formula, system, theory, remark, result
"MFM capacitor at V = 0 (film: Pca21 Hf0.5Zr0.5O2 (111), both electrodes: Ru (0001))", "6 cation planes thick, ordered alloy, hcp Ru strained to fit the film, abrupt single-domain model, polarization counted from cubic fluorite, with 1/2 O removed and 1/2 N added for each outermost cation at its top interface, polarized away from the top interface, at the interface that the polarization points toward", r2SCAN+rVV10, not checked against measurements, O(film)–Ru(electrode) contacts per unit interface area 6.6 per nm²; d_min(O_film–Ru_electrode) 2.04 Å; mean contact distance between the film's oxygen and the electrode's ruthenium atoms 2.09 Å; Zr(film)–Ru(electrode) contacts per unit interface area 17.7 per nm²; d_min(Zr_film–Ru_electrode) 2.95 Å; mean contact distance between the film's zirconium and the electrode's ruthenium atoms 3.40 Å
short-circuited metal-ferroelectric-metal capacitor of P4mm BaTiO3(001) with RuO2-terminated SrRuO3(001) as the metal, "13 cation planes thick, ending in BaO, cubic perovskite SrRuO3 strained to fit the film, abrupt single-domain model, at the interface that the polarization points toward", r2SCAN+rVV10, not checked against measurements, O(film)–Ru(electrode) contacts per unit interface area 6.4 per nm²; d_min(O_film–Ru_electrode) 2.04 Å; mean contact distance between the film's oxygen and the electrode's ruthenium atoms 2.04 Å; Ba(film)–O(electrode) contacts per unit interface area 25.4 per nm²; d_min(Ba_film–O_electrode) 2.82 Å; mean contact distance between the film's barium and the electrode's oxygen atoms 2.82 Å
a shorted capacitor of tetragonal (P4mm) PbTiO3 (001) between RuO2-ended SrRuO3(001) electrodes, "25 cation planes thick, ending in PbO, cubic perovskite SrRuO3 strained to fit the film, abrupt single-domain model, at the interface that the polarization points away from", r2SCAN+rVV10, not checked against measurements, O(film)–Ru(electrode) contacts per unit interface area 6.6 per nm²; d_min(O_film–Ru_electrode) 1.92 Å; mean contact distance between the film's oxygen and the electrode's ruthenium atoms 1.92 Å